{"formula": "CS2", "sg": "P42/mnm, no. 136", "case": "at 1.5 GPa", "xc": "HSE06+BSE", "binding energy of the lowest direct exciton [eV]": 1.503, "energy of the lowest bright exciton [eV]": 2.073}
{"formula": "HZnOF", "sg": "Pmn21, no. 31", "xc": "G0W0+BSE", "binding energy of the lowest direct exciton [eV]": 0.723, "energy of the lowest bright exciton [eV]": 5.051, "refractive index at 589 nm with excitons": 1.644}